When Cd₃GaC (Pm-3m, no. 221) is calculated with PBE, the density ρ is 6.866 g/cm^3, the mean distance to the closest neighbouring atom is 2.524 Å, the a-axis length is 4.662 Å and the ⟨dNN⟩ (Cd site, 2-fold coordination) is 2.331 Å.
When InGaAsSb (R3m) (+1.5% uniaxial strain along [11-20]) is calculated with PBEsol, the cell volume per atom is 28.6 Å³ per atom.
When Ba₃Sn₂ (P4₃2₁2, no. 96) (ε_[001] = +0.5%, uniaxial) is calculated with PBE0@PBE (remark: doubtful: the k-points may have missed a band edge, or a crossing of bands), the calculated energy gap is 1.46 eV.
We ran PET-OMAD-S (machine-learned potential) on CdZn3Se4 (P3m1) and found that its shear modulus (VRH average) is 23.22 GPa, its E_VRH is 61.42 GPa, its elastic stiffness constant C11 is 87.39 GPa, its elastic stiffness constant C12 is 43.69 GPa, its elastic stiffness constant C13 is 36.28 GPa and its elastic stiffness constant C33 is 113.3 GPa.
We ran LAK on ScInYN₃ (P-3m1, no. 164) ((0001) in-plane biaxial strain of +1.5%) and found that its CBM effective mass is 0.46 m₀.
We ran PBEsol on an atomically thin sheet of HfTiSe₂Te₂ (remark: doubtful) and found that its average DOS within approximately ±0.2 eV of the Fermi level is 0.260 states/eV per atom.
We ran PBEsol on FeCoPdCu (Pmmm, no. 47) ((001) in-plane biaxial strain of -3%) and found that its magnetic moment is 1.20 μ_B/atom.
When MgCdSTe (P3m1, no. 156) ((0001) in-plane biaxial strain of +2%) is calculated with PBE+D3(BJ), the cell volume per atom is 29.5 Å³ per atom.
When Cu₂NiSe₃ (P-6m2, no. 187) is calculated with AM05 (remark: doubtful: the average over energy may be far from the value at the Fermi level itself, and can even change the other way), the average DOS within approximately ±0.4 eV of the Fermi level is 0.690 states/eV per atom.
We ran PET-OMat-S (machine-learned potential) on Ag3Au3Sb2 (R3m) (at 8 GPa) and found that its cell volume per atom is 18.6 Å³ per atom.
We ran PET-MAD-S 1.6 (machine-learned potential) on Hf₃ZrCN₃ (Pmm2, no. 25) and found that its bulk modulus B is 218 GPa.
We ran MACE-MPA-0+D3(BJ) (machine-learned potential) on InB₃N₃As (Pmm2, no. 25) (remark: doubtful: it relaxed to a cell whose proportions differ from the given one's by over 8%; without LO-TO splitting) and found that its highest-frequency Γ mode without LO–TO splitting is 1236 1/cm.
We ran PBE+D3 on AlN ((11-20) in-plane biaxial strain of +2.4%) and found that its strain energy Es is 15.08 meV per atom and its avg. in-plane stress (+ = tension) is 9.346 GPa.
When WSnS₃Se (P3m1, no. 156) is calculated with PBE+D3(BJ), the cell volume per atom is 20.1 Å³ per atom.
We ran PBEsol on Sr2HfZrO6 (P4/m) and found that its calculated energy gap is 3.40 eV.
We ran PBE on BiAlO3 (P63/mmc) and found that its cell volume per atom is 13.2 Å³ per atom.
When In₂GaAlP₄ (P-4m2, no. 115) ((001) in-plane biaxial strain of -1%) is calculated with r2SCAN, the (001) out-of-plane strain is 1.018 %.
We ran PET-OMat-S (machine-learned potential) on B20 PtAl (P2₁3, no. 198) and found that its bulk modulus B is 183 GPa.
When Li₂BiNbO₆ (Fm-3m, no. 225) is calculated with r2SCAN, the density ρ is 5.291 g/cm^3, the mean distance to the closest neighbouring atom is 2.144 Å, the a-axis length is 8.026 Å and the ⟨dNN⟩ (Bi site, 6-fold coordination) is 2.055 Å.
We ran PBEsol on ZrTa₂Ge₂Si₄ (C2, no. 5) and found that its average DOS within approximately ±0.2 eV of the Fermi level is 0.229 states/eV per atom.
When Ag₂TaNbO₆ (R3, no. 146) ((0001) in-plane biaxial strain of -1.5%) is calculated with PBEsol, the (0001) out-of-plane strain is 1.712 %.
When Ge₂Sc₂Te₅ (P-3m1, no. 164) (ε_[1-100] = +2%, uniaxial) is calculated with optB86b-vdW, the calculated energy gap is 0.73 eV.
When In₂GaAl₃N₆ (Cm, no. 8) is calculated with PET-OMat-S (machine-learned potential) (remark: without LO-TO splitting), the highest-frequency Γ mode without LO–TO splitting is 734 1/cm.
We ran PBEsol on rock-salt SiC (Fm-3m, no. 225) (ε_[111] = +3.6%, uniaxial) and found that its average DOS within approximately ±0.2 eV of the Fermi level is 0.161 states/eV per atom, its mean magnitude of the group velocity on the Fermi surface is 5.978 10⁵ m/s, its strain energy Es is 22.23 meV per atom and its uniaxial stress (tension positive) is 22.63 GPa.